DFT results

Al2Pt (space group Fm-3m, No. 225), I bound to the Pt vacancy, I coordinated by 8 Al by r²SCAN => q_Bader(I) -1.17 e, Bader atomic volume of iodine 35.9 Å^3
TaN (space group P-6m2), I trapped at a vacancy of Ta, I next to 6 N and 8 Ta by r²SCAN => q_Bader(I) 0.44 e, Bader atomic volume of iodine 17.2 Å^3